Q: What does r²SCAN give for PdZn5 (P-62m)?
A: The electrical resistivity of a square nanowire 8 nm wide at 300 K (r2SCAN, with any SOC correction) is 15.5 micro-ohm cm, the Drude momentum relaxation time of electrons at 300 K in r2SCAN, with any spin-orbit coupling correction included is 11.5 fs, the Ziman resistivity ρ_e-ph at T = 77 K (r²SCAN plus SOC correction, if any) is 1.19 micro-ohm cm, the r2SCAN plasma energy including any spin-orbit correction is 8.02 eV, the phonon-limited TCR at 300 K (r2SCAN, including any SOC correction) is 0.353 % per K and the ratio of the largest to the smallest principal resistivity is 1.30.

Task: estimate the r²SCAN result for orthorhombic LiMgSc6Zr4N12 (Fmm2, orthorhombic) (spin-orbit: if heavy).
Answer: electrical resistivity of a square nanowire 8 nm wide at 300 K (r2SCAN, with any SOC correction) 57.2 micro-ohm cm

Task: estimate the r²SCAN result for hexagonal intermetallic BaPdCu (P-6m2, hexagonal) (spin-orbit: if heavy).
Answer: electrical resistivity of a square nanowire 8 nm wide at 300 K (r2SCAN, with any SOC correction) 20.9 micro-ohm cm

Task: estimate the r²SCAN result for MgCd (P4/mmm) (spin-orbit: if heavy).
Answer: electrical resistivity of a square nanowire 8 nm wide at 300 K (r2SCAN, with any SOC correction) 13.7 micro-ohm cm

Q: What does r²SCAN give for tetragonal ScTi4C4O (I4/m, tetragonal) (spin-orbit: if heavy)?
A: The electrical resistivity of a square nanowire 8 nm wide at 300 K (r2SCAN, with any SOC correction) is 19.9 micro-ohm cm.

Q: What does r²SCAN give for tetragonal Cs2Cl (cesium chloride) (P4/nmm, tetragonal)?
A: The electrical resistivity of a square nanowire 8 nm wide at 300 K (r2SCAN, with any SOC correction) is 41.9 micro-ohm cm, the Drude momentum relaxation time of electrons at 300 K in r2SCAN, with any spin-orbit coupling correction included is 56.9 fs, the Ziman resistivity ρ_e-ph at T = 77 K (r²SCAN plus SOC correction, if any) is 4.64 micro-ohm cm, the r2SCAN plasma energy including any spin-orbit correction is 2.10 eV, the phonon-limited TCR at 300 K (r2SCAN, including any SOC correction) is 0.337 % per K and the ratio of the largest to the smallest principal resistivity is 60.50.

Task: estimate the r²SCAN result for trigonal intermetallic Y3NiRh2 (P-3m1, trigonal) (spin-orbit: if heavy).
Answer: electrical resistivity of a square nanowire 8 nm wide at 300 K (r2SCAN, with any SOC correction) 24.2 micro-ohm cm

Q: What does r²SCAN give for tetragonal intermetallic Li2Pd5In2 (P4/mmm, tetragonal) (spin-orbit: if heavy)?
A: The electrical resistivity of a square nanowire 8 nm wide at 300 K (r2SCAN, with any SOC correction) is 23.0 micro-ohm cm.

Task: estimate the r²SCAN result for CoNiBe2 (P4/mmm) (spin-orbit: if heavy).
Answer: electrical resistivity of a square nanowire 8 nm wide at 300 K (r2SCAN, with any SOC correction) 15.1 micro-ohm cm

Task: estimate the r²SCAN result for CoRhGa6 (Cmmm) (spin-orbit: if heavy).
Answer: electrical resistivity of a square nanowire 8 nm wide at 300 K (r2SCAN, with any SOC correction) 146.8 micro-ohm cm

Task: estimate the r²SCAN result for tetragonal ErYSe2 (erbium yttrium selenide) (P4/mmm, tetragonal) (spin-orbit: if heavy).
Answer: electrical resistivity of a square nanowire 8 nm wide at 300 K (r2SCAN, with any SOC correction) 47.9 micro-ohm cm

Task: estimate the r²SCAN result for Ti2Zn3Al3 (Pmmm) (spin-orbit: if heavy).
Answer: electrical resistivity of a square nanowire 8 nm wide at 300 K (r2SCAN, with any SOC correction) 25.4 micro-ohm cm